DFT results

Calculations on Cd substituting for Na in NaSrIn3P4 in P-43m (1 in 4) with RPBE (remark: doubtful: it includes the strain energy of another functional's geometry) yield an energy of substitution of 0.5 eV.

Calculations on Al3Ga3PN5 in P1 with DFT-PBEsol yield an electron effective mass m* of 0.21 mₑ.

With HSE06@PBE, we obtain for a 2D sheet of PtSe$_{4}$Sn in P2$_{1}$/m, #11 (2 layers) a calculated E$_{gap}$ of 1.4 eV.

With PBE+D3(BJ), we obtain for a 2D sheet of SSb$_{2}$Te$_{2}$ in R3m, #160 (1 layer) an energy of cleavage of 0.5 J m-2.

With hybrid DFT (HSE06), we obtain for Bi$_{3}$SbTe$_{6}$ in Cm, #8 a calculated lowest direct band-gap energy E$_{dir}$ of 0.437 eV.

With DFT-PBEsol, we obtain for a (11$\bar{2}$0)-oriented layered LiMoO$_{2}$ surface in R$\bar{3}$m, #166 (5.5 Å film) a surface energy per unit area of 1.5 J m-2.

Calculations on BiHfLiO$_{6}$Ti in R3, #146 with DFT-PBE yield an electron effective mass m* of 0.87 mₑ.

Calculations on the neutral point defect Nb$_{C}$ (next to 1 Nb and 5 Ta) in C$_{3}$NbTa$_{5}$ in P1, #1 (36-atom cell, from the pure elements) with DFT (r2SCAN) yield an E$_{form}$ of 9.5 eV.

With DFT-PBE, we obtain for Ti2CGe MAX phase in P63/mmc (remark: doubtful: the average over energy may be far from the value at the Fermi level itself, and can even change the other way) a density of states within about 0.4 eV of the Fermi energy of 0.417 states/eV per atom.

Calculations on the (100) surface of HfSiS in P4/nmm (7.0 Å film) with PET-OMat-S (machine-learned potential) yield a surface energy per unit area of 1.5 J m-2.

Calculations on BiO$_{2}$SSc in Cmcm, #63 with MACE-MPA-0 (machine-learned potential) yield a highest phonon frequency at q = 0 for the cell used in the calculation of 607.5 cm⁻¹.

With r2SCAN+rVV10, we obtain for the neutral point defect H$_{i}$ in 6R-S$_{2}$Ta (24-atom cell) a largest displacement of a host atom of 0.044 Å.

With RPBE, we obtain for a (010)-oriented MgO$_{4}$Zn$_{3}$ surface in Cm, #8 (4.9 Å film) an electron affinity (EA) of 3.1 eV.

With PET-MAD-S 1.6 (machine-learned potential), we obtain for the point defect Pb$_{Sb}$ in chalcostibite CuS$_{2}$Sb (1 in 8) an energy of substitution of -0.6 eV.

Calculations on Cd4ZnHgTe6 in Pm with DFT (r2SCAN) yield an average distance from Hg to its 4 nearest neighbors of 2.836 Å and an average distance from Zn to its 4 nearest neighbors of 2.692 Å.

Calculations on a (100)-oriented InN$_{6}$Sc$_{5}$ surface in C2/m, #12 (6.8 Å film) with DFT (LDA) yield a surface energy per unit area of 1.6 J m-2.

Calculations on the point defect S$_{Br}$ in FeOCl-type BrNTi (25% S) with PBE+D3(BJ) (remark: doubtful: the moment doesn't fit the electron count, so bands are partly filled on this k-mesh) yield a net μ$_{spin}$ per cell of 0.520 μ_B and a highest spin moment of any atom of 0.214 μ_B.

With DFT-PBE, we obtain for a (110) film of MgSiN2 (about 10 Å thick (on the ordered crystal's own axes)) an electron affinity (EA) of 2.6 eV.

With DFT-PBEsol, we obtain for Cl$_{6}$CsPdRb in F$\bar{4}$3m, #216 (remark: doubtful) an ε(0) of 7.

Measurements on HfO2 (tetragonal, P42/nmc) find a density of 10 g/cm³ (high-temperature form). With DFT-PBE, we obtain for rutile HfO$_{2}$ a unit-cell parameter a of 4.876 Å, a unit-cell edge length c of 3.240 Å, a ρ of 9.075 g/cc, an average nearest-neighbour interatomic distance of 2.104 Å and a shortest interatomic distance of 2.104 Å.

With DFT-PBEsol, we obtain for the neutral point defect Si$_{Zr}$ in O$_{4}$SiZr in I4$_{1}$/amd, #141 (36-atom cell) an average outward relaxation of the first-neighbor shell around the defect of -0.005 Å and a largest displacement of a host atom of 0.347 Å.

With SCAN, we obtain for dhcp Al a density of states within about 0.2 eV of the Fermi energy of 0.389 states/eV per atom and an average electron speed at the Fermi level of 13.20 10⁵ m/s.

Calculations on a thin (100)-oriented layer of Ga$_{2}$O$_{3}$ (about 12 Å thick) with DFT-PBEsol yield a unit-cell parameter a of 3.050 Å, a b lattice parameter of 5.814 Å, an average nearest-neighbour interatomic distance of 1.867 Å and a height difference Δz between the highest and lowest atoms of 10.05 Å.

With r2SCAN+rVV10, we obtain for the point defect Nb$_{Ti}$ in O$_{4}$TiZr in C2/m, #12 (1 in 6) (remark: doubtful: it includes the strain energy of another functional's geometry) an energy of substitution of 2.1 eV.